{"compound": "RbK3Cu2As2", "space_group": "No. 6", "method": "DFT-LDA", "theoretical largest energy gap near the Fermi level [eV]": 0.941, "theoretical HOMO-LUMO energy gap ΔEHL [eV]": 0.941}
{"compound": "GaAl5Sb6", "space_group": "No. 146", "system": "Ga-site Cd, substituted fraction x = 1/4", "method": "hybrid DFT (HSE06)", "theoretical largest energy gap near the Fermi level [eV]": 1.298, "theoretical HOMO-LUMO energy gap ΔEHL [eV]": 0.000}
{"compound": "Ge6S3SeTe2", "space_group": "No. 6", "method": "HISS+SOC", "theoretical largest energy gap near the Fermi level [eV]": 0.869, "theoretical HOMO-LUMO energy gap ΔEHL [eV]": 0.869}
{"compound": "3R-CuInO2", "system": "In-site Ir, substituted fraction x = 1/7", "method": "GW (G0W0 from r²SCAN)", "theoretical largest energy gap near the Fermi level [eV]": 1.566, "theoretical HOMO-LUMO energy gap ΔEHL [eV]": 1.566}
{"compound": "CuCdAlTe3", "space_group": "No. 8", "system": "Cu-site Mn, substituted fraction x = 1/6", "method": "hybrid DFT (HSE06)", "remark": "doubtful: the moment doesn't fit the electron count, so bands are partly filled on this k-mesh", "theoretical largest energy gap near the Fermi level [eV]": 1.373, "theoretical HOMO-LUMO energy gap ΔEHL [eV]": 0.000, "total spin magnetic moment of the cell [Bohr magnetons]": 4.749, "maximum local spin moment [Bohr magnetons]": 4.581}
{"compound": "HfTi2SiC4", "space_group": "No. 156", "system": "Ti-site Zr (site 1 of 2), substituted fraction x = 1/8", "method": "HISS", "theoretical largest energy gap near the Fermi level [eV]": 1.853, "theoretical HOMO-LUMO energy gap ΔEHL [eV]": 1.853}
{"compound": "Nb3Sb2Te5", "space_group": "I-43m", "method": "optB88-vdW", "theoretical largest energy gap near the Fermi level [eV]": 0.871, "theoretical HOMO-LUMO energy gap ΔEHL [eV]": 0.871}
{"compound": "Ba2P7I", "space_group": "No. 11", "method": "MN15", "theoretical largest energy gap near the Fermi level [eV]": 4.052, "theoretical HOMO-LUMO energy gap ΔEHL [eV]": 4.052}
{"compound": "Bi2Sb4Se4Te5", "space_group": "No. 1", "method": "r²SCANh", "theoretical largest energy gap near the Fermi level [eV]": 0.567, "theoretical HOMO-LUMO energy gap ΔEHL [eV]": 0.567}
{"compound": "CdZnTe2", "space_group": "P3m1", "system": "As substituting for Te (next to 1 Cd and 3 Zn), 1 in 18", "method": "hybrid DFT (HSE06)", "theoretical largest energy gap near the Fermi level [eV]": 1.610, "theoretical HOMO-LUMO energy gap ΔEHL [eV]": 0.000}
{"compound": "post-perovskite MgSiO3", "system": "Si-site Sn, substituted fraction x = 1/12", "method": "optB88-vdW", "theoretical largest energy gap near the Fermi level [eV]": 4.694, "theoretical HOMO-LUMO energy gap ΔEHL [eV]": 4.694, "expt.": "undoped MgSiO3 (enstatite, Pbca): band gap 8.8 eV (300 K, normal-incidence specular reflectance)"}
{"compound": "CaCrP2O7", "space_group": "No. 2", "system": "neutral Ca-on-Cr antisite defect, 44-atom host supercell", "method": "DFT (r2SCAN)", "remark": "not the ground state", "theoretical largest energy gap near the Fermi level [eV]": 1.843, "theoretical HOMO-LUMO energy gap ΔEHL [eV]": 1.843}